Calculated properties

the gas-phase ligand-exchange reaction SiHBr3 + AlH3 → SiH2Br2 + AlH2Br was studied in r2SCAN-D4//ωB97X-D3(BJ) (remark: not checked against measurements), where its activation enthalpy at 298 K relative to the separated reactants on the singlet surface equals -7.1 kJ mol⁻¹.

Within DD-PBE0 on HSE06 geometries, the Y_{Al}–La_{Al} pair in α-Al2O3 (R-3c) (charge +1, spin 1/2, about C1 symmetry, nucleus: Al with 6 O at 1.79 to 2.01 Å, 1.97 Å from the atom with the most spin) (remark: the isotropic part lacks core polarization) is found to have a ²⁷Al isotropic hyperfine coupling constant of -15.7 MHz and a ²⁷Al dipolar hyperfine coupling b (A_∥ = a_iso + 2b) of 0.50 MHz.